DFT results

formula & case & theory & longest C-F bond length in the adsorbate [angstrom] \\
\hline
Al(C2H5)2(hfac) adsorbed on Al/Cu-terminated θ-CuAl2(101) & hfac: hexafluoroacetylacetonate & rev-vdW-DF2 & 1.37 \\